Calculated properties

According to r2SCAN, a (101)-oriented surface of YIrGa (space group No. 62) (YIr-terminated, with Y beneath) has a scalar surface stress ½ Tr f (positive if tensile) of 1.7 N/m.

At the r2SCAN with HSE06 band edges level, the Sn_Sb defect in Ti2FePtSb2 (space group No. 122) (growth conditions most conducive to defect formation) shows a formation energy in the 0 charge state with the Fermi level at the valence band maximum of 0.72 eV and a formation energy in the -1 charge state with the Fermi level at the valence band maximum of 0.90 eV.

At the r2SCAN with HSE06 band edges level, the P_Ga defect in Ga4AsP3 (space group No. 215) shows an emission FWHM at 300 K for electron capture in charge state +2 of 0.30 eV.

At the r2SCAN+rVV10 with HSE06 band edges level, Al on Be's site in α-BeCl2 (space group Ibam) (in the growth that favours it most) shows an E_form (EF at midgap) of 1.26 eV.

According to r2SCAN, a dilute Rh solute in W5Si3 (space group I4/mcm) (remark: it replaces W) has a solution energy at the solubility limit of 0.92 eV and a solute-induced volume change of -0.8 Å³ per solute atom.

At the r2SCAN+rVV10 with HSE06 band edges level, the Mo_V defect in ScVTe2O8 (space group No. 14) shows a 0–0 transition energy for hole capture starting from charge state 0 of 3.10 eV, an E_rel (h⁺ capture at q = 0) of 0.94 eV, a mean energy of the phonons coupled to hole capture by a centre of charge 0 of 76 meV, a HR factor S, lower limit (h⁺ capture, charge state 0) of 12.3, a classical barrier for nonradiative hole capture in charge state 0 of 1.24 eV and an Eem (radiative h⁺ capture, initial charge 0) of 2.16 eV.

According to r2SCAN with HSE06 band edges, the Te_Sb defect in LaZnSbO (space group No. 129) has a (1+/0) donor level above the valence band of 0.58 eV and a (1+/0) donor level below the conduction band of 0.00 eV.

According to HSE06, a H_i-O_i pair in beta-silicon nitride (space group No. 176) (remark: the host may rearrange around H_i–O_i(-1); the host may rearrange around O_i(-2)) has an E_bind for (H_i–O_i)′ from H_i^• + O_i′′ (positive means attraction) of 2.92 eV.

At the r2SCAN+rVV10 level, a (010)-oriented surface of Ba2Ge2Te5 (space group No. 33) (Te-terminated, with Ge, Te, Ba, Ba and Te beneath) shows a surface energy per unit area of 0.54 J m⁻².

According to r2SCAN+rVV10 with HSE06 band edges, the Mg_Y defect in BaYAgSe3 (space group No. 63) has a (0/1−) acceptor level above the valence band of 0.03 eV and a (0/1−) acceptor level below the conduction band of 2.04 eV.

At the HSE06 level, the (110) surface of CaTiO3 (space group Cmcm) (ending in 2 O over O and Ca, from the bulk band edges) shows a conduction band minimum below the vacuum level of 3.49 eV.

At the r2SCAN level, a (110)-oriented surface of Ba2NiReO6 (space group No. 225) (terminated by 2 O, with Ba2NiReO2 beneath) shows a surface energy per unit area of 0.86 J m⁻².

At the r2SCAN+rVV10 with HSE06 band edges level, Tl on Cu's site in Tl3Cu3Ta2S8 (space group C2) (site 4c at 0.13 0.25 0.68, in the growth that favours it most) (remark: further charges may be stable) shows an E_form (EF at midgap) of 1.31 eV.

According to r2SCAN+rVV10 with HSE06 band edges, stibnite-type BiSbSe3 has a p-type doping limit above the VBM of 0.20 eV and an EC − EF at the n-type dopability limit of 0.09 eV.

At the PBE0 level, a C_O-Cu_i pair in monoclinic hafnium oxide (space group No. 14) (remark: the host may rearrange around C_O–Cu_i(-3); a level of C_O–Cu_i may be missing) shows a (1−/3−) transition level above the valence band of 5.86 eV.

At the r2SCAN level, a (111)-oriented surface of Sc2PtZn (space group No. 225) (terminated by half a plane of Zn, with Sc beneath) shows a scalar surface stress ½ Tr f (positive if tensile) of 2.4 N/m.